{"compound": "Cs3Sc2Cl9", "space_group": "R-3c, no. 167", "system": "calculated at 300 K", "method": "r2SCAN+rVV10", "50% quantile of the κ_L-weighted phonon frequency distribution for a 100 nm grain size [cm⁻¹]": 34, "90% quantile of the κ_L-weighted phonon frequency distribution for a 100 nm grain size [cm⁻¹]": 250}
{"compound": "MgHg2CdS4", "space_group": "I-42m, no. 121", "method": "r²SCAN", "bandgap temperature coefficient dE_g/dT at 300 K [meV/K]": -0.22, "ΔE_g(ZPR) [meV]": -98, "ΔE_g at 300 K relative to the static-lattice gap [meV]": -129, "ΔE_g (0 K → 300 K) [meV]": -31, "Tr(ε_∞)/3": 6.20}
{"compound": "Sb2Te2S", "space_group": "R-3m, no. 166", "system": "holes", "method": "r2SCAN + SOC", "remark": "The undoped crystal's own electrons and holes change the coefficient by 10 μV/K or more up to 10¹⁸ per cm³ at 300 K, up to 10¹⁹ at 600 K and up to 10¹⁹ at 900 K, and the second set's often at heavier doping and lower temperature too. Those values hang on the gap, and on giving electrons and holes the same relaxation time. r2SCAN usually makes a gap too narrow. HSE06 gives these bands a gap of 0.15 eV", "thermoelectric power (TEP) at 300 K with doping of 1e+18 per cubic centimetre [uV/K]": 148, "thermoelectric power (TEP) at 300 K with doping of 1e+19 per cubic centimetre [uV/K]": 98, "thermoelectric power (TEP) at 300 K with doping of 1e+20 per cubic centimetre [uV/K]": 111}
{"compound": "CaAgSeF", "space_group": "P4/nmm, no. 129", "method": "r2SCAN + SOC", "intrinsic carrier density at 900 K [cm⁻³]": 7.9e+15}
{"compound": "orthorhombic GeS2", "space_group": "Fdd2", "method": "r2SCAN+rVV10 and r2SCAN", "single-crystal elastic constant C11 [GPa]": 55.9, "single-crystal elastic constant C12 [GPa]": 12.3, "single-crystal elastic constant C13 [GPa]": 19.6, "single-crystal elastic constant C22 [GPa]": 72.2, "single-crystal elastic constant C23 [GPa]": 7.4, "single-crystal elastic constant C33 [GPa]": 23.1}
{"compound": "CdGaSbS", "space_group": "R3m", "system": "electrons", "method": "r2SCAN + SOC", "remark": "The undoped crystal's own electrons and holes change the coefficient by 10 μV/K or more up to 10¹⁸ per cm³ at 600 K and up to 10¹⁸ at 900 K, and the second set's often at heavier doping and lower temperature too. Those values hang on the gap, and on giving electrons and holes the same relaxation time. r2SCAN usually makes a gap too narrow. HSE06 gives these bands a gap of 0.68 eV", "thermoelectric power (TEP) at 300 K with doping of 1e+18 per cubic centimetre [uV/K]": -225, "thermoelectric power (TEP) at 300 K with doping of 1e+19 per cubic centimetre [uV/K]": -86, "thermoelectric power (TEP) at 300 K with doping of 1e+20 per cubic centimetre [uV/K]": -28}
{"compound": "Sr2PO3N", "space_group": "Pnma", "method": "r²SCAN", "remark": "has imaginary modes; without LO-TO splitting", "highest-frequency Γ mode without LO–TO splitting [cm⁻¹]": 1123}
{"compound": "BaAl2Si2", "space_group": "Cmcm, no. 63", "method": "r²SCAN", "ħω_p [eV]": 2.2, "r.m.s. band velocity at the Fermi level [×10⁶ m/s]": 0.53, "ω_log [meV]": 12, "coupling-weighted RMS phonon energy [meV]": 19, "λ⟨(ħω)²⟩ [meV²]": 160, "phonon energy ħω where cumulative λ(ω) reaches λ/2 [meV]": 11}